compound; symmetry; theory; remark; formation energy [eV/atom]
Co3Ge2In2; Immm, #71; LDA; doubtful: it includes the strain energy of another functional's geometry; -0.1
PtRu; P-6m2, #187; OFR2; -; 0.1
SbScSe; P4/nmm, #129; GGA-PBEsol; -; -1.1
ordered Fr2Se0.5S2.5; Cm, #8; rMS-RPBEl; -; -0.8
Cu2Mg3Si2Zn; P3m1, #156; r²SCAN; -; 0.0
K2MoBr6; R-3; LDA; doubtful: it includes the strain energy of another functional's geometry; -1.4
monoclinic AlNbO4; C2/m; r2SCAN+D3(BJ); doubtful: it includes the strain energy of another functional's geometry; -3.1
SbScSe2Te; Cm; LDA; doubtful: it includes the strain energy of another functional's geometry; -0.9